Simulation summary

orthorhombic AlPt2Ge (space group Pmc21); r²SCAN (remark: doubtful: the cell and its end members may not have kept one structure); energy of mixing from PtGe and PtAl in the Pnma structure: -34.80 meV/atom